Simulation summary

Within DFT (PBE), LiTaO3 (Pnma) (remark: doubtful: it includes the strain energy of another functional's geometry) is found to have a formation energy of -2.6 eV per atom. In experiments on LiTaO3 (hexagonal, R3c), the formation enthalpy is -2.9418 eV/atom (298 K).
Within r2SCAN+D3(BJ), Bi2Sb4Te9 (P-3m1) (-3% biaxial strain in the (0001) plane) is found to have a volume of 33 Å³ per atom.
Within MACE-MPA-0 (machine-learned potential), Nd2CoO4 (Fmmm) (remark: not the ground state) is found to have a volume of 13 Å³ per atom.
Within PET-OMAD-S (machine-learned potential), silver(II) oxide (P4_2/mmc) (+0.8% biaxial strain in the (001) plane) is found to have a lowest optical phonon at the zone centre (negative if imaginary) of 115.4 cm⁻¹.
In5Al2PAs6 (Imm2) (-1% biaxial strain in the (001) plane) was studied in DFT (PBE), where its mean electron effective mass equals 0.03 electron masses.
Within DFT (PBEsol), Ga6P4SbAs (Cm) is found to have a formation energy of -0.3 eV per atom.
MoFeB (P-62m) was studied in DFT (PBEsol), where its net magnetic moment equals 0.4 μB per atom.
Within PET-OMat-S (machine-learned potential), InAl2N3 (P3m1) (-4.5% biaxial strain in the (0001) plane) is found to have a volume of 11 Å³ per atom.